{"compound": "Sc15Mo3N16F2", "space_group": "C2", "system": "middle pair", "method": "PBEsol+DMFT", "largest long-lived d-shell local moment in the paramagnetic state [μB]": 0.776, "largest equal-time local magnetic moment of any d shell [μB]": 1.822}
{"compound": "tetragonal Mg14InGa", "space_group": "P4/mmm, no. 123", "method": "SG4", "remark": "doubtful", "DOS within ~0.4 eV of E_F [states/eV per atom]": 0.385}
{"compound": "filled beta-Mn-type Mo3Ni2N", "method": "PBEsol", "remark": "doubtful: the average over energy may be far from the value at the Fermi level itself, and can even change the other way", "DOS within ~0.4 eV of E_F [states/eV per atom]": 0.631}
{"compound": "Pb6CdSnS8", "space_group": "P2/m", "system": "neutral S vacancy (next to 2 Cd and 4 Pb), 32-atom cell", "method": "HSE06", "calculated largest gap near E_F [eV]": 0.478, "calculated energy gap between occupied and unoccupied states [eV]": 0.478}
{"compound": "tetragonal Mn2IrRh2PtGa2", "space_group": "P-4m2, no. 115", "method": "PBEsol", "DOS within ~0.4 eV of E_F [states/eV per atom]": 0.397, "spin polarization near the Fermi level [%]": 34.43, "largest single-site spin moment (m_max) [μB]": 3.625}
{"compound": "MoSi2", "space_group": "Pnma", "system": "(001) surface, 12.5 Å film", "experiment": "MoSi2 (I4/mmm): work function = 4.73 eV", "method": "TASK", "E_vac − E_F [eV]": 3.2}
{"compound": "trigonal RuRh3Co2", "space_group": "P3m1, no. 156", "method": "MACE-MPA-0 (machine-learned potential)", "formation enthalpy [eV/atom]": 0.1}
{"compound": "Fe9AlGa2", "space_group": "P-3m1", "method": "mBEEF", "DOS within ~0.4 eV of E_F [states/eV per atom]": 0.468, "spin polarization near the Fermi level [%]": -47.53, "largest single-site spin moment (m_max) [μB]": 2.502}
{"compound": "pyroxene-type BiGaO3 (001)", "system": "19.8 Å film", "method": "HSE06", "electron affinity χ [eV]": 2.4}
{"compound": "cubic TiNb3", "space_group": "Fm-3m, no. 225", "system": "neutral titanium antisite on the niobium site (next to 8 Nb), 32-atom cell, Ti-rich", "method": "HSE06", "remark": "doubtful: it includes the strain energy of another functional's geometry", "formation energy [eV]": 0.3}
{"compound": "rhombohedral LuTlS2 (11-20)", "space_group": "R-3m, no. 166", "system": "7.7 Å film", "method": "HSE06", "calculated bandgap [eV]": 2.4}
{"compound": "BaLaPd2Sb2", "space_group": "P-3m1", "system": "neutral Pd-on-La antisite, 24-atom cell, from the pure elements", "method": "HSE06", "remark": "doubtful: it includes the strain energy of another functional's geometry", "formation energy [eV]": 4.6}
{"compound": "CaNi4Ge6", "space_group": "I-42m", "system": "(001) surface, 13.1 Å film", "method": "r2SCAN", "mean nearest-neighbor separation [angstrom]": 2.370, "slab thickness d between the centres of the outermost atoms [angstrom]": 12.41, "minimum interatomic distance [angstrom]": 2.230}
{"compound": "scheelite-type BaWO4", "space_group": "I41/a", "system": "Lu substituting for Ba, 1 in 4", "method": "TASK", "remark": "doubtful", "net magnetic moment of the simulation cell (spin only) [μB]": 1}
{"compound": "tetragonal Sr2Ag3GaAl4", "space_group": "P-4m2, no. 115", "system": "zirconium-for-strontium substitution, 25% Zr", "method": "r2SCAN", "DOS within ~0.4 eV of E_F [states/eV per atom]": 0.399}
{"compound": "triclinic Hf4TaNbSe6Te6", "space_group": "P1, no. 1", "method": "BEEF-vdW", "remark": "doubtful: it includes the strain energy of another functional's geometry", "E_mix (ref. Hf2TaSe3Te3 and Hf2NbSe3Te3, both Cm) [meV/atom]": -0.884}
{"compound": "monoclinic WMoO6", "space_group": "Pm, no. 6", "method": "r²SCAN+rVV10", "lattice parameter along the a axis [angstrom]": 3.833, "lattice constant b [angstrom]": 3.721, "lattice parameter c [angstrom]": 7.078, "D_calc [g/cm^3]": 6.365, "mean nearest-neighbor separation [angstrom]": 1.776, "conventional-cell β [degrees]": 103.8}
{"compound": "In3S4", "space_group": "I41/amd", "system": "Sn substituting for In (6-fold site), 1 in 12", "method": "PBEsol", "DOS within ~0.4 eV of E_F [states/eV per atom]": 0.259}
{"compound": "orthorhombic Zr2CuP", "space_group": "Amm2, no. 38", "system": "neutral phosphorus vacancy, 28-atom cell, from the pure elements", "method": "PBEsol", "formation energy [eV]": 4.9}
{"compound": "orthorhombic V3B3C (001)", "space_group": "Cmcm, no. 63", "system": "5.9 Å film", "method": "r2SCAN", "mean nearest-neighbor separation [angstrom]": 1.893, "slab thickness d between the centres of the outermost atoms [angstrom]": 4.515, "minimum interatomic distance [angstrom]": 1.695}
{"compound": "ScInGa2N4", "space_group": "R-3m", "system": "neutral Sc vacancy, 32-atom cell, from the pure elements", "method": "WC", "remark": "doubtful: it includes the strain energy of another functional's geometry", "formation energy [eV]": 8.8}
{"compound": "rhombohedral Ca2MnI6", "space_group": "R-3, no. 148", "system": "2D sheet, 2 layers", "method": "rVV10", "electron affinity χ [eV]": 4.2}
{"compound": "rocksalt strontium polonide (001)", "system": "10.1 Å film", "method": "revTPSS", "remark": "doubtful: it includes the strain energy of another functional's geometry", "surface energy γ [J m-2]": 0.3}
{"compound": "orthorhombic Ca2TiO4", "space_group": "Fddd, no. 70", "system": "neutral titanium vacancy, 28-atom cell, from the pure elements", "method": "HSE06", "remark": "doubtful: the run may have ended in a false, metastable or unconverged electronic or spin state", "formation energy [eV]": 16.5}